Computed values

According to SevenNet-l3i5 (machine-learned potential), neutral antisite Sr on the Ba sublattice in ordered Ba0.5Sr0.5O (C2/m, #12) (36-atom supercell under -3.6% (11-20) biaxial strain ({110} of the parent cubic lattice), pure-element chemical potentials) has a defect formation enthalpy ΔHf of -0.67 eV.
According to optB86b-vdW, the neutral H interstitial in ordered W0.5Mo0.5Se2 (P-6m2, #187) (24-atom simulation cell, with respect to the elemental phases) (remark: doubtful: it includes the strain energy of another functional's geometry) has a defect formation enthalpy ΔHf of 1.10 eV.
At the r²SCAN+rVV10 level, neutral antisite Pb on the Pd sublattice in Pd3Pb2As (R-3m, #166) (24-atom simulation cell, with respect to the elemental phases) shows a defect formation enthalpy ΔHf of 1.63 eV.
At the SevenNet-0 (machine-learned potential) level, the neutral H interstitial in ordered Sn0.5Ge0.5O2 (P-3m1, #164) (24-atom simulation cell, with respect to the elemental phases) (remark: doubtful: it includes the strain energy of another functional's geometry) shows a defect formation enthalpy ΔHf of -0.66 eV.
At the SevenNet-0+D3(BJ) (machine-learned potential) level, a neutral Te-site vacancy (6-fold site) in diantimony tritelluride (R-3m, #166) (35-atom simulation cell, Te-rich chemical potentials) shows a defect formation enthalpy ΔHf of 1.15 eV.
At the SCAN level, a neutral N vacancy in Nb3CN2 (P-6m2) (24-atom cell, from the pure elements) (remark: doubtful: it includes the strain energy of another functional's geometry) shows a defect formation enthalpy ΔHf of 3.87 eV.
According to DFT-r2SCAN, the neutral S self-interstitial in Sn2Pb3S5 (C2/m, #12) (30-atom simulation cell, with respect to the elemental phases) (remark: doubtful) has a defect formation enthalpy ΔHf of 1.01 eV.
According to PBE+D3(BJ), a neutral Se vacancy (site 2 of 2) in VSeS (P-6m2) (36-atom cell, from the pure elements) has a defect formation enthalpy ΔHf of 1.57 eV.